Relaxed structures from a DFT study of the etch step (*N)(*O)2Si(OH) + H2O(g) → (*N)(*O)Si(OH)2 + *OH (H2O breaking the Si-O back bond, with a neighbouring group of the surface as the proton's relay) on amorphous Si2N2O with 1.7 NH2, 3.4 OH and 3.4 NH per nm²

They can include metastable forms, forms that only their symmetry keeps from distorting, and reference structures, such as a clean host or a free molecule. Many lattices were held, and may come from another functional. Learned potentials proposed many of the starting structures, and made any amorphous part.

A slab (25 H, 37 N, 20 O and 35 Si atoms), relaxed in r2SCAN+rVV10 with the first 43 atoms held:
117
Lattice="10.922 0 0 0.0679 10.7905 0 0 0 25" pbc="T T F"
H 0.708 9.594 6
H 10.115 7.177 6.79
N 0.896 10.101 6.853
H 7.609 5.787 6.981
H 4.85 7.588 7.139
H 3.106 3.447 7.18
H 0.412 4.178 7.151
H 6.426 8.573 7.28
H 3.903 5.499 7.486
H 7.761 3.693 7.649
O 9.733 1.228 7.785
H 4.053 0.94 7.923
N 7.094 8.241 7.956
Si 10.594 10.637 7.956
N 2.712 3.195 8.079
Si 4.576 6.609 8.206
Si 7.427 6.565 8.23
Si 10.137 7.73 8.165
N 9.49 9.339 8.226
N 7.232 0.273 8.261
Si 1.631 9.395 8.302
H 3.095 9.39 8.338
N 7.762 3.069 8.437
Si 1.142 3.917 8.402
H 6.286 0.528 8.525
Si 8.35 1.501 8.583
N 0.922 7.84 8.628
Si 3.59 1.934 8.909
Si 7.85 9.495 8.861
N 6.018 6.035 9.082
N 8.939 6.819 9.06
N 0.775 10.541 9.269
N 3.588 7.161 9.469
O 0.424 2.97 9.571
N 1.164 5.246 9.554
Si 1.85 6.815 9.665
O 4.874 2.335 9.835
O 2.588 1.441 10.069
Si 8.107 3.356 10.133
N 8.503 1.684 10.305
N 9.365 4.446 10.44
Si 9.002 6.091 10.548
Si 0.161 4.258 10.594
Si 1.458 0.44 10.609
N 7.653 9.652 10.61
Si 6.162 5.464 10.728
N 6.687 3.827 10.954
Si 7.763 0.533 11.247
Si 3.833 7.174 11.188
Si 5.567 2.563 11.29
O 10.337 6.607 11.291
N 2.102 7.255 11.348
O 2.451 10.034 11.269
N 7.522 6.31 11.384
O 4.794 5.887 11.497
N 0.437 1.04 11.895
N 6.259 1.096 11.944
O 4.392 8.372 12.14
Si 1.804 8.78 12.066
N 0.133 9.11 12.074
O 4.606 3.356 12.312
N 0.417 4.016 12.327
Si 7.958 9.211 12.323
N 8.796 10.729 12.529
Si 10.421 7.642 12.551
Si 10.46 10.613 12.679
Si 0.842 2.417 12.877
Si 7.996 6.416 13.026
N 8.823 7.915 12.972
N 2.459 2.233 13.339
Si 5.926 0.186 13.44
N 6.636 9.336 13.425
Si 3.691 3.373 13.619
Si 10.739 5.078 13.707
N 0.36 6.745 13.702
N 2.307 8.68 13.718
Si 3.983 8.981 13.656
N 4.314 10.687 13.746
N 8.978 5.161 13.755
O 3.182 4.819 14.12
O 10.925 2.138 14.286
N 6.852 6.45 14.27
O 10.701 10.463 14.314
Si 3.261 1.129 14.419
O 6.62 1.043 14.645
Si 6.434 8.093 14.695
Si 1.375 7.669 14.775
N 4.366 2.423 14.904
O 6.734 3.749 14.863
Si 7.695 5.052 14.971
N 4.768 8.216 14.95
Si 0.354 0.849 15.222
N 0.591 4.577 15.154
Si 6.019 2.368 15.387
H 4.239 7.468 15.398
N 2.034 0.628 15.507
H 0.328 3.67 15.507
Si 2.234 5.003 15.47
H 10.772 9.082 15.511
N 2.345 6.673 15.783
O 0.507 8.485 15.899
O 7.342 8.492 16.012
H 2.302 10.62 16.102
H 3.399 3.425 16.497
H 7.731 7.729 16.463
O 10.464 0.912 16.635
N 8.247 5.291 16.56
O 2.756 4.117 16.724
H 9.233 5.475 16.693
H 2.206 6.913 16.76
O 6.235 2.237 16.976
H 7.59 10.132 16.963
H 8.649 0.37 17.126
H 6.767 1.439 17.248
H 7.884 4.696 17.294
H 0.058 1.092 17.425
O 7.781 0.125 17.48

A slab (25 H, 37 N, 20 O and 35 Si atoms), relaxed in r2SCAN+rVV10 with the first 43 atoms held:
117
Lattice="10.922 0 0 0.0679 10.7905 0 0 0 25" pbc="T T F"
H 0.708 9.594 6
H 10.115 7.177 6.79
N 0.896 10.101 6.853
H 7.609 5.787 6.981
H 4.85 7.588 7.139
H 3.106 3.447 7.18
H 0.412 4.178 7.151
H 6.426 8.573 7.28
H 3.903 5.499 7.486
H 7.761 3.693 7.649
O 9.733 1.228 7.785
H 4.053 0.94 7.923
N 7.094 8.241 7.956
Si 10.594 10.637 7.956
N 2.712 3.195 8.079
Si 4.576 6.609 8.206
Si 7.427 6.565 8.23
Si 10.137 7.73 8.165
N 9.49 9.339 8.226
N 7.232 0.273 8.261
Si 1.631 9.395 8.302
H 3.095 9.39 8.338
N 7.762 3.069 8.437
Si 1.142 3.917 8.402
H 6.286 0.528 8.525
Si 8.35 1.501 8.583
N 0.922 7.84 8.628
Si 3.59 1.934 8.909
Si 7.85 9.495 8.861
N 6.018 6.035 9.082
N 8.939 6.819 9.06
N 0.775 10.541 9.269
N 3.588 7.161 9.469
O 0.424 2.97 9.571
N 1.164 5.246 9.554
Si 1.85 6.815 9.665
O 4.874 2.335 9.835
O 2.588 1.441 10.069
Si 8.107 3.356 10.133
N 8.503 1.684 10.305
N 9.365 4.446 10.44
Si 9.002 6.091 10.548
Si 0.161 4.258 10.594
Si 1.459 0.438 10.609
N 7.659 9.656 10.61
Si 6.163 5.466 10.729
N 6.687 3.829 10.955
Si 3.83 7.169 11.191
Si 7.768 0.538 11.256
Si 5.565 2.567 11.289
O 10.329 6.618 11.292
N 2.1 7.254 11.347
O 2.449 10.025 11.266
N 7.524 6.313 11.39
O 4.794 5.884 11.497
N 0.434 1.038 11.886
N 6.264 1.106 11.958
Si 1.802 8.777 12.07
N 0.132 9.107 12.091
O 4.388 8.353 12.163
O 4.587 3.357 12.294
N 0.418 4.019 12.32
Si 7.96 9.208 12.313
N 8.797 10.726 12.538
Si 10.423 7.636 12.564
Si 10.466 10.618 12.685
Si 0.834 2.418 12.869
Si 8.003 6.413 13.033
N 8.823 7.919 12.995
N 2.445 2.219 13.344
Si 5.905 0.176 13.434
N 6.622 9.33 13.394
Si 3.67 3.365 13.599
Si 10.741 5.065 13.719
N 0.369 6.727 13.697
N 2.303 8.674 13.723
Si 3.971 8.988 13.664
N 4.291 10.691 13.73
N 8.975 5.161 13.772
O 3.183 4.819 14.104
O 10.869 2.158 14.245
N 6.847 6.459 14.275
O 10.714 10.49 14.323
Si 3.247 1.126 14.465
O 6.601 0.992 14.681
Si 6.436 8.11 14.687
O 6.811 3.681 14.773
Si 1.369 7.661 14.779
N 4.372 2.431 14.882
Si 7.662 5.058 14.973
N 4.772 8.251 14.989
N 0.619 4.558 15.148
Si 0.317 0.915 15.24
Si 6.021 2.365 15.326
H 4.248 7.478 15.405
H 10.904 9.202 15.41
N 1.986 0.731 15.55
Si 2.252 5.007 15.468
H 0.336 3.686 15.565
N 2.35 6.676 15.782
O 0.457 8.48 15.857
H 8.215 8.744 15.881
O 7.285 8.543 16.025
H 2.255 0.204 16.376
H 4.757 9.818 16.405
H 3.332 3.366 16.47
H 9.505 0.944 16.643
N 7.981 5.237 16.628
O 10.464 1.02 16.659
O 2.826 4.154 16.724
H 2.236 6.924 16.76
O 4.446 10.645 16.812
O 6.283 2.229 16.937
H 8.237 6.16 16.956
H 8.517 4.531 17.114
H 5.151 0.265 17.217
H 6.256 3.05 17.439

A slab (25 H, 37 N, 20 O and 35 Si atoms), relaxed in r2SCAN+rVV10 with the first 43 atoms held:
117
Lattice="10.922 0 0 0.0679 10.7905 0 0 0 25" pbc="T T F"
H 0.708 9.594 6
H 10.115 7.177 6.79
N 0.896 10.101 6.853
H 7.609 5.787 6.981
H 4.85 7.588 7.139
H 3.106 3.447 7.18
H 0.412 4.178 7.151
H 6.426 8.573 7.28
H 3.903 5.499 7.486
H 7.761 3.693 7.649
O 9.733 1.228 7.785
H 4.053 0.94 7.923
N 7.094 8.241 7.956
Si 10.594 10.637 7.956
N 2.712 3.195 8.079
Si 4.576 6.609 8.206
Si 7.427 6.565 8.23
Si 10.137 7.73 8.165
N 9.49 9.339 8.226
N 7.232 0.273 8.261
Si 1.631 9.395 8.302
H 3.095 9.39 8.338
N 7.762 3.069 8.437
Si 1.142 3.917 8.402
H 6.286 0.528 8.525
Si 8.35 1.501 8.583
N 0.922 7.84 8.628
Si 3.59 1.934 8.909
Si 7.85 9.495 8.861
N 6.018 6.035 9.082
N 8.939 6.819 9.06
N 0.775 10.541 9.269
N 3.588 7.161 9.469
O 0.424 2.97 9.571
N 1.164 5.246 9.554
Si 1.85 6.815 9.665
O 4.874 2.335 9.835
O 2.588 1.441 10.069
Si 8.107 3.356 10.133
N 8.503 1.684 10.305
N 9.365 4.446 10.44
Si 9.002 6.091 10.548
Si 0.161 4.258 10.594
Si 1.462 0.437 10.604
N 7.654 9.64 10.596
Si 6.161 5.451 10.733
N 6.681 3.816 10.949
Si 7.772 0.518 11.227
Si 3.837 7.148 11.177
O 2.467 10.026 11.238
Si 5.575 2.548 11.297
O 10.352 6.597 11.277
N 2.108 7.247 11.343
N 7.522 6.271 11.437
O 4.775 5.839 11.49
N 0.443 1.037 11.886
N 6.271 1.078 11.912
Si 1.818 8.781 12.041
O 4.432 8.348 12.091
N 0.152 9.11 12.063
N 0.435 4.025 12.316
Si 7.969 9.201 12.304
O 4.704 3.266 12.452
Si 10.447 7.635 12.537
N 8.801 10.724 12.504
Si 10.461 10.609 12.658
Si 0.838 2.421 12.865
N 8.847 7.914 12.933
Si 8.013 6.403 13.087
N 2.452 2.213 13.325
Si 5.905 0.181 13.377
N 6.63 9.35 13.378
Si 4.023 8.967 13.596
Si 3.73 3.274 13.72
Si 10.834 5.096 13.705
N 0.442 6.758 13.672
N 2.352 8.687 13.674
N 4.287 10.678 13.67
N 9.097 5.274 13.872
O 10.879 2.156 14.242
O 3.305 4.748 14.213
O 10.646 10.472 14.301
Si 3.145 1.033 14.397
N 7.065 6.626 14.485
O 6.562 1.002 14.643
Si 1.457 7.674 14.735
Si 6.468 8.235 14.763
N 4.787 8.219 14.9
N 4.236 2.265 15.044
N 0.701 4.562 15.127
Si 0.254 0.887 15.22
H 0.064 9.228 15.337
Si 8.336 5.789 15.399
H 4.278 7.477 15.374
N 1.917 0.592 15.486
Si 2.313 5.006 15.517
H 0.35 3.73 15.577
Si 5.575 1.548 15.806
N 2.402 6.686 15.767
O 0.569 8.535 15.81
H 9.938 7.458 16.083
O 7.146 8.849 16.117
H 2.203 10.718 16.222
H 7.369 3.88 16.32
N 9.144 6.913 16.415
H 7.904 8.298 16.441
O 7.949 4.652 16.454
H 9.468 1.002 16.638
O 10.431 1 16.647
H 3.277 3.365 16.586
O 6.455 2.572 16.73
H 2.325 6.975 16.736
O 5.003 0.348 16.751
O 2.824 4.191 16.824
H 5.603 10.327 16.773
H 9.381 6.525 17.32
H 6.2 2.659 17.653

A slab (25 H, 37 N, 20 O and 35 Si atoms), relaxed in r2SCAN+rVV10 with the first 43 atoms held:
117
Lattice="10.922 0 0 0.0679 10.7905 0 0 0 25" pbc="T T F"
H 0.708 9.594 6
H 10.115 7.177 6.79
N 0.896 10.101 6.853
H 7.609 5.787 6.981
H 4.85 7.588 7.139
H 3.106 3.447 7.18
H 0.412 4.178 7.151
H 6.426 8.573 7.28
H 3.903 5.499 7.486
H 7.761 3.693 7.649
O 9.733 1.228 7.785
H 4.053 0.94 7.923
N 7.094 8.241 7.956
Si 10.594 10.637 7.956
N 2.712 3.195 8.079
Si 4.576 6.609 8.206
Si 7.427 6.565 8.23
Si 10.137 7.73 8.165
N 9.49 9.339 8.226
N 7.232 0.273 8.261
Si 1.631 9.395 8.302
H 3.095 9.39 8.338
N 7.762 3.069 8.437
Si 1.142 3.917 8.402
H 6.286 0.528 8.525
Si 8.35 1.501 8.583
N 0.922 7.84 8.628
Si 3.59 1.934 8.909
Si 7.85 9.495 8.861
N 6.018 6.035 9.082
N 8.939 6.819 9.06
N 0.775 10.541 9.269
N 3.588 7.161 9.469
O 0.424 2.97 9.571
N 1.164 5.246 9.554
Si 1.85 6.815 9.665
O 4.874 2.335 9.835
O 2.588 1.441 10.069
Si 8.107 3.356 10.133
N 8.503 1.684 10.305
N 9.365 4.446 10.44
Si 9.002 6.091 10.548
Si 0.161 4.258 10.594
Si 1.464 0.435 10.605
N 7.647 9.652 10.603
Si 6.156 5.449 10.727
N 6.68 3.817 10.952
Si 7.765 0.53 11.24
Si 3.835 7.154 11.181
O 2.467 10.026 11.244
Si 5.566 2.551 11.308
O 10.351 6.598 11.273
N 2.107 7.251 11.344
N 7.516 6.284 11.414
O 4.777 5.847 11.491
N 0.441 1.036 11.883
N 6.279 1.097 11.957
O 4.42 8.348 12.111
Si 1.818 8.783 12.051
N 0.15 9.113 12.052
N 0.449 4.016 12.307
Si 7.964 9.217 12.313
O 4.688 3.279 12.45
Si 10.446 7.641 12.527
N 8.801 10.734 12.512
Si 10.462 10.609 12.656
Si 0.843 2.41 12.868
N 8.846 7.923 12.927
Si 8.018 6.418 13.045
N 2.451 2.206 13.335
Si 5.906 0.197 13.435
N 6.642 9.358 13.41
Si 4.009 8.971 13.618
Si 3.727 3.273 13.733
Si 10.853 5.096 13.671
N 0.438 6.757 13.656
N 2.332 8.694 13.697
N 4.282 10.677 13.68
N 9.106 5.255 13.778
O 10.869 2.143 14.244
O 3.299 4.752 14.217
O 10.656 10.456 14.294
Si 3.15 1.037 14.423
N 7.059 6.583 14.447
O 6.533 1 14.733
Si 1.417 7.678 14.749
Si 6.476 8.204 14.756
N 4.794 8.198 14.901
N 4.233 2.276 15.051
N 0.689 4.566 15.113
Si 0.249 0.866 15.226
H 7.929 3.46 15.275
Si 8.267 5.611 15.279
H 4.272 7.47 15.384
H 10.855 9.154 15.378
N 1.91 0.604 15.506
H 0.387 3.685 15.501
Si 2.303 5.014 15.516
N 2.376 6.696 15.771
O 0.452 8.458 15.823
Si 5.511 1.53 15.912
O 7.78 4.177 15.907
O 7.2 8.769 16.109
H 2.161 0.039 16.31
H 9.734 7.144 16.308
N 8.985 6.493 16.549
O 10.406 0.973 16.643
H 7.774 8.122 16.559
O 4.797 0.262 16.66
H 9.454 0.833 16.662
H 3.315 3.422 16.655
H 2.296 6.969 16.745
H 5.38 10.24 16.734
H 6.699 3.214 16.833
O 2.794 4.219 16.837
O 6.233 2.392 17.057
H 9.27 5.957 17.359

A slab (25 H, 37 N, 20 O and 35 Si atoms), relaxed in r2SCAN+rVV10 with the first 43 atoms held:
117
Lattice="10.922 0 0 0.0679 10.7905 0 0 0 25" pbc="T T F"
H 0.708 9.594 6
H 10.115 7.177 6.79
N 0.896 10.101 6.853
H 7.609 5.787 6.981
H 4.85 7.588 7.139
H 3.106 3.447 7.18
H 0.412 4.178 7.151
H 6.426 8.573 7.28
H 3.903 5.499 7.486
H 7.761 3.693 7.649
O 9.733 1.228 7.785
H 4.053 0.94 7.923
N 7.094 8.241 7.956
Si 10.594 10.637 7.956
N 2.712 3.195 8.079
Si 4.576 6.609 8.206
Si 7.427 6.565 8.23
Si 10.137 7.73 8.165
N 9.49 9.339 8.226
N 7.232 0.273 8.261
Si 1.631 9.395 8.302
H 3.095 9.39 8.338
N 7.762 3.069 8.437
Si 1.142 3.917 8.402
H 6.286 0.528 8.525
Si 8.35 1.501 8.583
N 0.922 7.84 8.628
Si 3.59 1.934 8.909
Si 7.85 9.495 8.861
N 6.018 6.035 9.082
N 8.939 6.819 9.06
N 0.775 10.541 9.269
N 3.588 7.161 9.469
O 0.424 2.97 9.571
N 1.164 5.246 9.554
Si 1.85 6.815 9.665
O 4.874 2.335 9.835
O 2.588 1.441 10.069
Si 8.107 3.356 10.133
N 8.503 1.684 10.305
N 9.365 4.446 10.44
Si 9.002 6.091 10.548
Si 0.161 4.258 10.594
Si 1.464 0.435 10.605
N 7.646 9.652 10.603
Si 6.156 5.449 10.727
N 6.679 3.817 10.952
Si 7.765 0.53 11.239
Si 3.836 7.154 11.181
O 2.468 10.027 11.243
Si 5.566 2.551 11.309
O 10.352 6.599 11.271
N 2.108 7.252 11.344
N 7.516 6.284 11.414
O 4.777 5.847 11.491
N 0.442 1.036 11.883
N 6.279 1.097 11.958
O 4.422 8.35 12.109
Si 1.82 8.784 12.052
N 0.152 9.113 12.054
N 0.452 4.015 12.306
Si 7.965 9.217 12.313
O 4.689 3.28 12.452
Si 10.447 7.641 12.526
N 8.801 10.734 12.511
Si 10.462 10.61 12.656
Si 0.845 2.41 12.868
N 8.847 7.923 12.926
Si 8.019 6.418 13.045
N 2.452 2.205 13.336
Si 5.908 0.196 13.437
N 6.645 9.357 13.414
Si 4.012 8.969 13.617
Si 3.728 3.272 13.737
Si 10.854 5.096 13.668
N 0.44 6.756 13.654
N 2.335 8.693 13.696
N 4.284 10.676 13.682
N 9.108 5.253 13.771
O 10.87 2.144 14.243
O 3.3 4.75 14.225
O 10.653 10.459 14.295
Si 3.151 1.036 14.424
N 7.067 6.582 14.451
O 6.536 1.001 14.733
Si 1.417 7.678 14.747
Si 6.478 8.201 14.759
N 4.796 8.191 14.898
N 4.234 2.274 15.053
N 0.686 4.567 15.112
Si 0.25 0.868 15.226
H 7.946 3.456 15.272
Si 8.277 5.608 15.277
H 4.273 7.465 15.382
H 10.861 9.162 15.367
N 1.91 0.601 15.505
H 0.384 3.685 15.498
Si 2.299 5.014 15.519
N 2.373 6.697 15.772
O 0.451 8.463 15.816
Si 5.514 1.532 15.913
O 7.798 4.171 15.906
O 7.198 8.768 16.114
H 2.157 0.029 16.305
H 9.727 7.162 16.289
N 9.007 6.484 16.544
O 10.408 0.977 16.643
H 7.767 8.123 16.573
O 4.804 0.263 16.663
H 9.456 0.838 16.665
H 3.305 3.429 16.678
H 2.295 6.971 16.746
H 5.394 10.246 16.75
H 6.712 3.213 16.828
O 2.775 4.223 16.848
O 6.238 2.396 17.055
H 9.349 5.933 17.322

A slab (25 H, 37 N, 20 O and 35 Si atoms), relaxed in r2SCAN+rVV10 with the first 43 atoms held:
117
Lattice="10.922 0 0 0.0679 10.7905 0 0 0 25" pbc="T T F"
H 0.708 9.594 6
H 10.115 7.177 6.79
N 0.896 10.101 6.853
H 7.609 5.787 6.981
H 4.85 7.588 7.139
H 3.106 3.447 7.18
H 0.412 4.178 7.151
H 6.426 8.573 7.28
H 3.903 5.499 7.486
H 7.761 3.693 7.649
O 9.733 1.228 7.785
H 4.053 0.94 7.923
N 7.094 8.241 7.956
Si 10.594 10.637 7.956
N 2.712 3.195 8.079
Si 4.576 6.609 8.206
Si 7.427 6.565 8.23
Si 10.137 7.73 8.165
N 9.49 9.339 8.226
N 7.232 0.273 8.261
Si 1.631 9.395 8.302
H 3.095 9.39 8.338
N 7.762 3.069 8.437
Si 1.142 3.917 8.402
H 6.286 0.528 8.525
Si 8.35 1.501 8.583
N 0.922 7.84 8.628
Si 3.59 1.934 8.909
Si 7.85 9.495 8.861
N 6.018 6.035 9.082
N 8.939 6.819 9.06
N 0.775 10.541 9.269
N 3.588 7.161 9.469
O 0.424 2.97 9.571
N 1.164 5.246 9.554
Si 1.85 6.815 9.665
O 4.874 2.335 9.835
O 2.588 1.441 10.069
Si 8.107 3.356 10.133
N 8.503 1.684 10.305
N 9.365 4.446 10.44
Si 9.002 6.091 10.548
Si 0.161 4.258 10.594
Si 1.466 0.432 10.608
N 7.647 9.648 10.596
Si 6.159 5.449 10.726
N 6.682 3.816 10.955
Si 7.765 0.525 11.23
Si 3.83 7.133 11.185
O 2.468 10.017 11.248
Si 5.567 2.551 11.306
O 10.344 6.602 11.282
N 2.105 7.244 11.346
N 7.515 6.291 11.406
O 4.769 5.823 11.482
N 0.444 1.032 11.887
N 6.272 1.086 11.935
O 4.428 8.302 12.144
Si 1.814 8.774 12.056
N 0.148 9.109 12.056
N 0.436 4.02 12.313
Si 7.963 9.212 12.299
O 4.708 3.263 12.473
Si 10.44 7.642 12.541
N 8.795 10.731 12.505
Si 10.458 10.607 12.659
Si 0.837 2.417 12.868
N 8.839 7.928 12.936
Si 8.018 6.426 13.041
N 2.449 2.213 13.332
Si 5.894 0.179 13.396
N 6.623 9.34 13.374
Si 4.001 8.958 13.624
Si 10.816 5.097 13.694
N 0.414 6.759 13.679
N 2.333 8.67 13.7
N 4.27 10.667 13.668
Si 3.742 3.256 13.754
N 9.065 5.237 13.772
O 10.867 2.136 14.242
O 3.318 4.731 14.244
O 10.629 10.445 14.294
Si 3.126 1.029 14.402
N 6.992 6.565 14.395
O 6.53 0.965 14.7
Si 6.486 8.193 14.729
H 7.587 3.29 14.763
Si 1.406 7.672 14.771
N 4.802 8.294 14.985
N 4.233 2.226 15.06
N 0.682 4.559 15.116
Si 0.236 0.85 15.217
Si 8.054 5.417 15.217
H 4.295 7.538 15.449
N 1.898 0.571 15.482
H 0.386 3.678 15.509
O 7.454 3.914 15.488
Si 2.298 5.004 15.523
H 10.796 9.079 15.485
N 2.393 6.687 15.772
Si 5.496 1.423 15.904
O 0.525 8.48 15.88
O 7.356 8.662 16.036
H 4.82 10.061 16.142
H 2.186 10.735 16.249
H 7.021 9.431 16.512
O 4.908 0.087 16.65
O 10.417 0.978 16.645
H 9.456 0.959 16.666
H 3.309 3.418 16.683
N 8.574 5.998 16.694
H 2.264 6.941 16.748
H 6.681 3.031 16.784
O 2.761 4.199 16.848
H 8.662 6.994 16.841
O 6.217 2.231 17.091
H 9.118 5.448 17.338
